compound & symmetry & case & theory & remark & result \\
\hline
ScAgSn & Amm2, no. 38 & - & hybrid DFT (HSE06) & - & theoretical bandgap energy 0.00 eV \\
K2TeO4 & I4/mmm & - & TM & - & ΔH$_f$ -1.56 eV per atom \\
Nb2TiMo3 & Cmm2 & - & DFT (r2SCAN) & - & density of states within about 0.2 eV of the Fermi energy 0.966 states/eV per atom; Drude ħω_p (rms average over x, y and z) 5.973 eV; orientationally averaged ρλ figure of merit 7.476 10⁻¹⁶ Ω m² \\
Li$_2$InAlS$_4$ & I-4, no. 82 & - & DD-PBE0 & - & theoretical bandgap energy 4.60 eV \\
GaAl$_2$As$_3$ & P31m, no. 157 & - & DFT (r2SCAN) & - & direction-averaged hole mass m$_h$ (harmonic mean) 0.263 m_e \\
LiCuC$_2$ & P4/mmm, no. 123 & - & DFT (PBEsol) & - & compression modulus 56 GPa \\
K$_2$PdO$_2$ & Cmc2$_1$, no. 36 & - & BLYP & doubtful & CBM effective mass 2.19 m_e \\
Ti$_3$Rh & Pm-3n, no. 223 & - & DFT (LDA) & - & cell volume per atom 14.8 Å^3/atom \\
MoAgNi$_2$ & Pmm2, no. 25 & - & hybrid DFT (HSE06) & - & theoretical bandgap energy 0.00 eV \\
ZrAuGa & P6$_3$/mmc, no. 194 & - & DFT (LDA) & - & ΔH$_f$ -0.68 eV per atom \\
MgZnSeTe & R3m, no. 160 & - & GLLB-SC & - & direction-averaged hole mass m$_h$ (harmonic mean) 0.289 m_e \\
CuAu-ordered GaAlN2 & P-4m2 & +3.38% shear strain between [100] and [001] & HSEsol & - & theoretical bandgap energy 4.05 eV \\